DFT results

SevenNet-l3i5 (machine-learned potential) gives a Ge substitutional on Al (site 2 of 2) in tetragonal ordered In0.25Al0.75As (space group No. 139) (1 of 12 replaced) a substitution energy of 0.63 eV.
PBEsol predicts that a P substitutional on N (site 1 of 3) in orthorhombic ordered Hf0.25Ti1.75N (space group No. 38) (1 of 8 replaced) has a substitution energy of 2.68 eV.
r²SCAN gives an In substitutional on Si (site 5 of 5) in triclinic ordered Si0.5Ge0.5 (space group No. 1) (1 of 15 replaced) (remark: doubtful: the k-mesh, or the interpolation on it, may be too coarse) a substitution energy of 0.72 eV.
PET-OMAD-S (machine-learned potential) gives a Cd substitutional on Ga in tetragonal ordered In0.5Ga0.5P0.5As0.5 (space group No. 115) (+1.5% biaxial strain in the (001) plane (indexed on the ordered cell), 1 in 8) a substitution energy of 0.86 eV.
LDA gives a Cd substitutional on Ga (next to 4 Ga and 8 Ta) in tetragonal Ta2Ga3 (space group No. 83) (1 of 18 replaced) (remark: doubtful: it includes the strain energy of another functional's geometry) a substitution energy of 0.51 eV.
PET-OMat-S (machine-learned potential) gives an I substitutional on Te (next to 3 Cd and 1 Mn) in orthorhombic Cd3MnTe4 (space group No. 25) (1 of 16 replaced) a substitution energy of 0.08 eV.
PET-MAD-S 1.6 (machine-learned potential) predicts that a Ga substitutional on Sn in a sheet of ZrSnSe4 (1 of 6 replaced) has a substitution energy of 0.43 eV.
PBEsol predicts that an Al substitutional on Si (site 2 of 5) in trigonal SiC (space group No. 156) (1 of 20 replaced) has a substitution energy of 1.75 eV.